Compound, Space group, Case, Functional, Result
Co2Mo2TiSi3, "Cmcm, No. 63", -, GGA-PBEsol, D(E) averaged from about 0.4 eV below to about 0.4 eV above E_F 0.519 states/eV per atom
TlMg2Ba (110) surface, "Fm-3m, No. 225", 5.4 Å thick film, GGA-PBEsol, work function 2.38 eV
NbTiSi4 (100) surface, "Pmma, No. 51", 5.4 Å thick film, DFT-LDA, D(E) averaged from about 0.2 eV below to about 0.2 eV above E_F 0.436 states/eV per atom
Pb2W (0001) surface, "P6222, No. 180", 10.1 Å thick film, GGA-PBE, D(E) averaged from about 0.2 eV below to about 0.2 eV above E_F 0.774 states/eV per atom